First-principles data

crystal; space group; system; theory; remark; electron band mass [m_e]
Al6P3As2Sb; Cm, #8; -; PBEsol; doubtful: it relaxed to a cell whose proportions differ from the given one's by over 8%; 0.32
MgI2O6; P2_1, #4; +4.5% shear strain between [010] and [001]; PBE; doubtful: the k-points may have missed a band edge, or a crossing of bands; 2.40